Simulation summary

[PBEsol + Boltzmann transport] MnP-type PdSi(010) roughened by a half-monolayer strip of its own atoms between two straight steps, steps about 12.3 Å apart, 137 Å² surface cell (remark: the same calculation in r2SCAN missed its lab check on pure metals): fraction of drift momentum lost in surface scattering, 1 - p (0 if specular) = 0.765, Δρ·d per surface, thick-film limit, averaged over current directions = 17.89 μΩ cm nm, (ρ − ρ_bulk)·t per surface of a thick film (current along [100], ∥ steps) = 10.21 μΩ cm nm, surface-scattering resistivity × thickness per surface of a thick film, for transport across the steps along [001] = 25.43 μΩ cm nm
[LAK + Boltzmann transport] Al-terminated θ-CuAl2(100) with one adsorbed H atom per cell, cut with its top layer 1.09 Å above the next (Al) layer, 115 Å² surface cell (remark: the same calculation in r2SCAN missed its lab check on pure metals; the bare face reconstructs in this cell): fraction of drift momentum lost in surface scattering, 1 - p (0 if specular) = 0.484, Δρ·d per surface, thick-film limit, averaged over current directions = 7.20 μΩ cm nm, dρ/d(1/t) per surface in the thick-film limit, J ∥ [001] = 6.04 μΩ cm nm, dρ/d(1/t) per surface in the thick-film limit, J ∥ [010] = 8.36 μΩ cm nm, non-specular (diffuse) scattering cross section per defect = 0.3 Å², surface-defect resistivity increase times thickness, referred to the clean surface, per 1 nm⁻² of defects = 0.04 μΩ cm nm
[PBEsol + Boltzmann transport] fcc Cu(111) with one adsorbed Cu atom per cell, 89 Å² surface cell (remark: the same calculation in r2SCAN missed its lab check): fraction of drift momentum lost in surface scattering, 1 - p (0 if specular) = 0.341, resistivity increase due to surface scattering times film thickness, per surface, for thick films = 3.94 μΩ cm nm, non-specular (diffuse) scattering cross section per defect = 12.4 Å², surface-defect resistivity increase times thickness, referred to the clean surface, per 1 nm⁻² of defects = 1.43 μΩ cm nm
[LAK + Boltzmann transport] CsCl-type OsAl(110) + 1 adsorbed N atom per cell, slab supercell with a 102 Å² surface area per side (remark: the same calculation in r2SCAN missed its lab check on pure metals; the bare face reconstructs in this cell): fraction of drift momentum lost in surface scattering, 1 - p (0 if specular) = 0.690, Δρ·d per surface, thick-film limit, averaged over current directions = 7.65 μΩ cm nm, dρ/d(1/t) per surface in the thick-film limit, J ∥ [001] = 4.12 μΩ cm nm, dρ/d(1/t) per surface in the thick-film limit, J ∥ [1-10] = 11.18 μΩ cm nm, non-specular (diffuse) scattering cross section per defect = 13.6 Å², surface-defect resistivity increase times thickness, referred to the clean surface, per 1 nm⁻² of defects = 1.51 μΩ cm nm
[PBEsol + SOC + Boltzmann transport] Al-terminated D022 Al3Hf(001) with a flat, clean surface, primitive surface mesh (remark: the same calculation in r2SCAN missed its lab check on pure metals): fraction of drift momentum lost in surface scattering, 1 - p (0 if specular) = 0.216, resistivity increase due to surface scattering times film thickness, per surface, for thick films = 5.77 μΩ cm nm, pre-relaxation diffuseness 1 - p of electron scattering (0 if perfectly specular) = 0.205, surface-scattering contribution to the resistivity–thickness product per surface, thick-film limit, for fully diffuse scattering (p = 0) = 26.74 μΩ cm nm
[PBEsol + Boltzmann transport] O adsorbed on Si-terminated NiSi(001) (MnP structure, one adatom per cell), cleaved so that the top layer lies 0.59 Å above the next layer, (Ni), surface cell of 103 Å² (remark: the same calculation in r2SCAN missed its lab check on pure metals; the bare face reconstructs in this cell; includes a change of the whole surface's reconstruction): fraction of drift momentum lost in surface scattering, 1 - p (0 if specular) = 0.716, Δρ·d per surface, thick-film limit, averaged over current directions = 12.42 μΩ cm nm, dρ/d(1/t) per surface in the thick-film limit, J ∥ [010] = 17.27 μΩ cm nm, dρ/d(1/t) per surface in the thick-film limit, J ∥ [100] = 7.54 μΩ cm nm, non-specular (diffuse) scattering cross section per defect = 30.3 Å², surface-defect resistivity increase times thickness, referred to the clean surface, per 1 nm⁻² of defects = 5.26 μΩ cm nm
[r2SCAN + Boltzmann transport] hcp Ru(0001) with one adsorbed Ru atom per cell, slab supercell with a 101 Å² surface area per side (remark: this method missed its lab check): fraction of drift momentum lost in surface scattering, 1 - p (0 if specular) = 0.510, resistivity increase due to surface scattering times film thickness, per surface, for thick films = 3.65 μΩ cm nm, non-specular (diffuse) scattering cross section per defect = 48.1 Å², surface-defect resistivity increase times thickness, referred to the clean surface, per 1 nm⁻² of defects = 3.44 μΩ cm nm
[r2SCAN + Boltzmann transport] CsCl-type RuSi(110) with one adsorbed O atom per cell, 96 Å² surface cell (remark: this method missed its lab check on pure metals; a wider cell would probably scatter more): fraction of drift momentum lost in surface scattering, 1 - p (0 if specular) = 0.372, Δρ·d per surface, thick-film limit, averaged over current directions = 12.21 μΩ cm nm, dρ/d(1/t) per surface in the thick-film limit, J ∥ [001] = 6.51 μΩ cm nm, dρ/d(1/t) per surface in the thick-film limit, J ∥ [1-10] = 18.14 μΩ cm nm, non-specular (diffuse) scattering cross section per defect = 9.4 Å², surface-defect resistivity increase times thickness, referred to the clean surface, per 1 nm⁻² of defects = 3.09 μΩ cm nm
[LAK + Boltzmann transport] face-centered cubic Rh(111) coated with a thin melt-quenched TiN film, layer coverage 44 nm⁻², mean over 2 configurations, surface supercell area 100 Å² (remark: the same calculation in r2SCAN missed its lab check; a learned potential made the layer; so thin a layer can crystallize, which makes the result depend on the cell): fraction of drift momentum lost in surface scattering, 1 - p (0 if specular) = 0.834, resistivity increase due to surface scattering times film thickness, per surface, for thick films = 4.31 μΩ cm nm
[r2SCAN + Boltzmann transport] IrAl(110) surface, CsCl prototype, beneath a thin SiOCH film quenched from the melt, layer coverage 54 nm⁻², mean over 2 configurations, surface supercell area 101 Å² (remark: this method missed its lab check on pure metals; a learned potential made the layer; a wider cell would probably scatter more): fraction of drift momentum lost in surface scattering, 1 - p (0 if specular) = 0.407, Δρ·d per surface, thick-film limit, averaged over current directions = 17.67 μΩ cm nm, dρ/d(1/t) per surface in the thick-film limit, J ∥ [001] = 9.89 μΩ cm nm, dρ/d(1/t) per surface in the thick-film limit, J ∥ [1-10] = 25.19 μΩ cm nm
[LAK + Boltzmann transport] face-centered cubic Rh(111) coated with a thin melt-quenched Si3N4 film, layer coverage 48 nm⁻², mean over 2 configurations, surface supercell area 100 Å² (remark: the same calculation in r2SCAN missed its lab check; a learned potential made the layer): fraction of drift momentum lost in surface scattering, 1 - p (0 if specular) = 0.872, resistivity increase due to surface scattering times film thickness, per surface, for thick films = 4.51 μΩ cm nm
[r2SCAN + Boltzmann transport] fcc Al(111) with one adsorbed Ta atom per cell, 111 Å² surface cell (remark: this method missed its lab check): fraction of drift momentum lost in surface scattering, 1 - p (0 if specular) = 0.817, resistivity increase due to surface scattering times film thickness, per surface, for thick films = 7.74 μΩ cm nm, non-specular (diffuse) scattering cross section per defect = 37.6 Å², surface-defect resistivity increase times thickness, referred to the clean surface, per 1 nm⁻² of defects = 3.56 μΩ cm nm